[DFT (r2SCAN)] V9Ir in C2/m: E_f = -0.25 eV/atom
[DFT (PBEsol)] In4Ga3BSb8 in P3m1: E_f = 0.06 eV/atom
[DFT (PBEsol)] Pb4Hf3TiO12 in Pm: E_f = -2.52 eV/atom
[DFT (PBEsol)] InAl4AsSb4 in R3m: E_f = -0.13 eV/atom